When barium titanium sulfide (BaTiS₄) (space group C2/c, monoclinic) is calculated with r²SCAN, the calculated direct band gap is 1.766 eV.